With ωB97X-D3(BJ), we obtain for the pre-reaction complex of the gas-phase reaction Al(CH₃)₃ + HOSiH₂OSiH₂OH → Al(OSiH₂OSiH₂OH)(CH₃)₂ + CH₄ (singlet; second reactant: a molecular model of a pair of neighbouring silanols; surface modeled: silica) an entropy at 298 K and 1 bar relative to the separated reactants of -188.1 J/(mol K) and a total Hirshfeld charge on the first reactant's atoms of -0.22 e.

With ωB97X-D3(BJ), we obtain for the product complex of the gas-phase abstraction WOCl4 + SiH3 → WOCl3 + SiH3Cl (doublet) an entropy at 298 K and 1 bar relative to the separated reactants of -132.0 J/(mol K), a total Hirshfeld charge on the first reactant's atoms of -0.21 e and a net spin population on the first reactant's atoms of 0.99.

With ωB97X-D3(BJ), we obtain for a gas-phase ligand-exchange intermediate (reactants TiI₄ + Al(CH₃)₃, products Ti(CH₃)I₃ + Al(CH₃)₂I) (singlet, with both the old and the new bonds) an entropy at 298 K and 1 bar relative to the separated reactants of -186.6 J/(mol K), a Ti-Al distance (additional bond between the two reactants) of 2.67 Å, a Ti-Al Mayer bond order (additional bond between the two reactants) of 0.25, a Ti-C distance (additional bond between the two reactants) of 2.49 Å, a Ti-C Mayer bond order (additional bond between the two reactants) of 0.45 and a total Hirshfeld charge on the first reactant's atoms of -0.07 e.

With ωB97X-D3(BJ), we obtain for the product complex of the gas-phase ligand exchange RuF5 + SiH2Cl2 → RuHF4 + SiHCl2F (quartet) an entropy at 298 K and 1 bar relative to the separated reactants of -131.0 J/(mol K), a total Hirshfeld charge on the first reactant's atoms of -0.28 e and a net spin population on the first reactant's atoms of 3.03.